Computed values

We ran DD-PBE0 on HSE06 geometries on a pair made of a Zn-for-Al substitution and a Zr-for-Al substitution (ZnAl–ZrAl) in wurtzite aluminum nitride in P6₃mc (charge +1, spin 1/2, about Cs symmetry, nucleus: N with 4 Al at 1.89 to 1.90 Å, 2.92 Å from the atom with the most spin) and found that its a_iso(¹⁴N) is 2.57 MHz, its ¹⁴N anisotropic hyperfine constant b (A∥ = a + 2b) is 2.63 MHz, its ¹⁴N NQCC is 0.31 MHz and its N↑ − N↓ in the atom's Voronoi cell is 0.046 electrons.